| crystal | space group | theory | K0 [GPa] |
|---|---|---|---|
| GaBNAs | P-6m2 | PBE+D3(BJ) | 74 |